formula & symmetry & system & theory & remark & result \\
\hline
Hf4TiN5 & R-3m & interstitial He & r2SCAN meta-GGA & in a cell of 30 atoms & binding energy for single-He insertion -4.05 eV; lattice volume expansion due to a single helium interstitial 7.3 Å³ \\
L12 NbRh$_{3}$ & - & helium interstitial & r2SCAN meta-GGA & in a cell of 16 atoms & binding energy for single-He insertion -4.93 eV; lattice volume expansion due to a single helium interstitial 7.2 Å³ \\
CCoN$_{2}$ & P6$_{3}$/mmc, No. 194 & helium interstitial & r2SCAN meta-GGA & - & binding energy for single-He insertion -1.43 eV; lattice volume expansion due to a single helium interstitial 6.3 Å³; change in total magnetic moment of the cell on adding one He atom 0.00 Bohr magnetons \\
γ-Ni$_{31}$Si$_{12}$ & - & helium interstitial & r2SCAN meta-GGA & - & binding energy for single-He insertion -3.13 eV; lattice volume expansion due to a single helium interstitial 9.5 Å³; change in total magnetic moment of the cell on adding one He atom 0.00 Bohr magnetons \\